DFT results

CuAu2 in I4/mmm, no. 139, (107) slab
functional: r2SCAN
electron work function: 4.95 eV

CdZn2Sn3N6 in C2, no. 5
functional: r2SCAN+rVV10
volume per atom: 14.1 Å³/atom

SrYAl3O7 in Cmm2, site: Sr
functional: an estimate of Ce³⁺'s light (r2SCAN+U ΔSCF and a learned potential's force constants)
Ce(III) luminescence Stokes shift (est.): 0.28 eV
predicted full width at half maximum of each of the two Ce³⁺ emission sub-bands at 300 K: 217 meV

Hf2NI2 in P-3c1, no. 165
functional: HSE06
theoretical bandgap: 0.00 eV

TiPt2Cd in Pmma, (001) surface
functional: r2SCAN
electron work function: 4.38 eV

ZnNiGeO4 in P4122, no. 91
functional: r2SCAN+U
heat of formation: -1.74 eV/atom

KBaTeF in P4/nmm, no. 129
functional: r2SCAN+rVV10
bulk modulus K: 32 GPa

La7Cu16ZrO32 in P1, no. 1
functional: r2SCAN+U
modulus of elasticity in shear: 56 GPa
Young's modulus of elasticity: 150 GPa